Q: What does PBE0-D3(BJ)//ωB97X-D3(BJ) give for the gas-phase ligand-exchange reaction GeH2Cl2 + BH3 → GeH3Cl + BH2Cl (remark: not checked against measurements)?
A: The ΔH of reaction at 298 K is -32.4 kJ mol⁻¹.

Task: estimate the r2SCAN ΔSCF on r2SCAN+rVV10 geometries result for an N atom (in C4H13N2OSn; bonded to 2 C and Sn) of the adsorbed product of the step O-Sn(NMe2)3* + H2O → O-Sn(NMe2)2(OH)* + HNMe2 (earlier: Sn(NMe2)4 binds at O-H and loses NMe2 as HNMe2) on amorphous InGaZnO4 with 6.9 OH per nm² (coverage 0.86 per nm²) (remark: its lab check passed, but had no case like this; one small patch, and a learned potential made the glass; the surface is metastable, as it has a lower form; the product may have lower forms).
Answer: N 1s BE (vs. E_vac of the adsorbate-free surface, one-point calibration to experiment) 402.04 eV

Task: estimate the HSE06 result for the N_{O}–Zn_{Al} center in corundum (Al2O3) (charge +1, spin 1/2, about C1 symmetry, nucleus: Zn with 4 O at 1.84 to 2.01 Å and 1 N at 2.22 Å, part of the defect, 2.22 Å from the atom with the most spin) (remark: this charge is never the stable one; the isotropic part lacks core polarization).
Answer: isotropic hyperfine coupling constant of ⁶⁷Zn -16.4 MHz and b(⁶⁷Zn) (hyperfine convention A∥ = a + 2b) -2.99 MHz

Task: estimate the B3LYP-D4/C-PCM result for Ge–N bond cleavage in GeF3-NH2 (a cluster model of an oxidized germanium nitride surface) by H3PO4 in aqueous solution (1 M etchant, 3 more waters treated explicitly, associative channel) (remark: this method missed its lab check).
Answer: free energy difference at 25 °C between the two points that fix the ωB97M-V barrier (upper minus lower) 88.9 kJ mol⁻¹

Q: What does r2SCAN give for SiGe:Be (F-43m, N_Be = 7.3×10²⁰ cm⁻³, 3.12% of Si sites) (non-SOC calculation, ordered alloy host at its undoped r2SCAN lattice constants, periodic neutral impurity array) (remark: not checked against measurements)?
A: The free-hole density normalized to the dopant density (p/N_dop) is 2.

Task: estimate the rev-vdW-DF2//r2SCAN+rVV10 result for F-covered Au(100) at a coverage of 0.7 F atoms/nm², starting from the clean surface (surface unit cell of 1.34 nm²) (remark: r2SCAN+rVV10 missed its lab check on level shifts).
Answer: φ 5.58 eV and work function change upon surface modification 0.27 eV

Task: estimate the r2SCAN on r2SCAN+rVV10 geometries result for reacted SiCl4 (split into Cl3Si (on As) and Cl (on Ga)) on clean In0.5Ga0.5As(110) (at a coverage of 0.69/nm²) (remark: the alloy is an ordered stand-in; other products may be lower).
Answer: adsorbate-induced VL shift vs. the surface before adsorption 0.22 eV

Q: What does RPBE give for a single Cu adatom at a close-packed step of Nb(110) (remark: the slab's magnetism may be an artefact)?
A: The adatom energy at the step bottom relative to the terrace is -0.372 eV.

Task: estimate the PBEsol result for an isolated N adatom on Re(0001) (remark: the same calculation in r2SCAN+rVV10 missed its lab check on barriers).
Answer: surface migration energy by the hopping mechanism, easiest direction 0.629 eV

Task: estimate the harmonic transition-state theory on optB88-vdW//rev-vdW-DF2 result for the reaction Rh(MeCp)(chd)* + H* → Rh(chd)* + MeCpH* on Rh(211) (MeCpH: 1-methylcyclopentadiene, chd: 1,3-cyclohexadiene) (remark: the same calculation in rev-vdW-DF2 missed its lab check on barriers; the saddle is only one stage's, and another may be higher; a lower path, on which other bonds change too, may exist; DFT didn't follow the whole path).
Answer: log10 of the reverse reaction rate per site in s⁻¹ at unit coverages and 300 °C -11.4

Task: estimate the PBEsol ΔSCF on r2SCAN+rVV10 geometries result for a surface Mo atom (bonded to 10 Mo, and to F of the adsorbate; 0.1 Å above the adsorbate-free surface's top heavy atom) beside intact adsorbed CH3F on clean Mo(110) (at a coverage of 0.89/nm²) (remark: its lab check passed, but had no case like this).
Answer: Mo 3d5/2 core-level binding energy relative to EF (calibrated against one experimental peak) 227.82 eV and Mo 3d5/2 chemical shift referenced to the substrate's own Mo 3d5/2 line -0.08 eV

Q: What does PBEsol + Landauer transport give for W substituting for Al at the Σ3 (111)[1-10] symmetric tilt grain boundary in CsCl-type NiAl (3.52 solute atoms per nm²) (remark: the same calculation in r2SCAN missed its lab check on pure metals' clean boundaries; may not be converged)?
A: The increase in resistance-area product over the clean boundary is 0.536 fΩ m², the Sharvin-corrected specific resistance is 1.22 fΩ m², the R̄ is 56.8 % and the Landauer conductance per unit cross-sectional area is 0.4678 ×10¹⁵ S/m².

Q: What does HSE06 at r2SCAN's lattice give for the C_{P}–P_{In} center in InP (charge -1, C3v symmetry, local vibrational mode: the 3rd highest of 6, 2-fold degenerate, in a phonon gap) (remark: its lab check passed, but had no case like this)?
A: The harmonic vibrational frequency (64-site supercell, single k-point) is 257 1/cm.

Task: estimate the HSE06 on r2SCAN geometries result for an O atom (bonded to 1 In and 2 Ga; 2.57 Å from the defect) at interstitial H (charge -1; as a hydroxyl; nearest metals Ga at 2.3 Å, Ga at 2.5 Å, In at 2.5 Å, In at 3.2 Å and In at 3.2 Å) in amorphous InGaO_x (In/Ga = 1/1) (remark: such values missed their lab check; a learned potential made the glass; metals trap two of the electrons, and in HSE06 such forms are almost never as stable as charge +1; includes a lasting rearrangement of the glass).
Answer: ¹⁷O C_Q 5.14 MHz

Task: estimate the r2SCAN result for an O atom (bonded to 2 In and 2 Zn; 3.08 Å from the defect) at an O vacancy (charge 0; the missing O was bonded to 4 Zn; nearest metals Zn at 1.6 Å, Zn at 1.7 Å, Zn at 1.8 Å, Zn at 2.4 Å and Zn at 3.4 Å) in amorphous In-Zn oxide (In:Zn = 1:2) (remark: not checked against measurements; a learned potential made the glass; with the core hole its sign may differ).
Answer: initial-state ΔBE(O 1s) vs. the O mean in the defect-free film 0.12 eV and defect-induced initial-state shift in the O 1s binding energy of the same atom 0.03 eV

Task: estimate the LDA result for cation-codoped polar orthorhombic ZrO2 containing Al (6.25% of cation sites) and W (3.12% of cation sites) (0 GPa, one Zr29Al2WO64 quasirandom supercell, spatially uniform +P to −P switching, cross-plane oxygen motion through Pbcm) (remark: not checked against measurements).
Answer: polarization reversal barrier 128.8 meV per formula unit, energy difference between the reversed and initial states at fixed dopant positions 10.2 meV per formula unit and switched charge density along c divided by two (Ps) 73.0 μC cm⁻²